Task: estimate the r2SCAN+SOC result for a Zn(Ti) center in AlB2-type TiB2 (space group #191) (1 of 8 replaced).
Answer: substitution energy 5.21 eV

Q: What does DFT-HSE06 give for a Sn(Tl) center in PdAgTl2Cl6 (space group #225) (1 of 8 replaced) (remark: doubtful)?
A: The substitution energy is 1.03 eV.

Task: estimate the SCAN+rVV10 result for a Nb(Ti) center in Ti2InN MAX phase (1 of 16 replaced) (remark: doubtful: it includes the strain energy of another functional's geometry).
Answer: substitution energy 1.02 eV

Q: What does DFT-HSE06 give for Ag substituting for Mo (11-fold site) in MoAl4 (space group Cm) (1 in 6)?
A: The substitution energy is 1.61 eV.